First-principles data

With r2SCAN, we obtain for NbS₂I₂ [C2/m, No. 12] a formation enthalpy of -0.78 eV atom⁻¹.